DFT results

## Hf2O (space group Pnnm, No. 58), nitrogen atom occupying an oxygen lattice site (N_O), 1 in 8
LDA results
electronic DOS in a window of about ±0.4 eV centered on the Fermi energy: 0.418 states/eV per atom